Within r2SCAN, WNi₅Zn₄ (No. 123) is found to have a principal component of the electric field gradient at the tungsten site of 4.06 ×10²¹ V/m² and a tungsten electric field gradient (EFG) asymmetry parameter of 0.00.
Within r2SCAN+rVV10, C₈H₉NO₄S (No. 2) is found to have a principal component of the electric field gradient at the nitrogen site of -8.89 ×10²¹ V/m², a nitrogen electric field gradient (EFG) asymmetry parameter of 0.48, an absolute value of eQV_zz/h at the nitrogen nucleus of 4.39 MHz, a frequency of the uppermost N NQR line of 3.83 MHz, a principal component of the electric field gradient at the sulfur site of 5.69 ×10²¹ V/m² and a sulfur electric field gradient (EFG) asymmetry parameter of 0.27.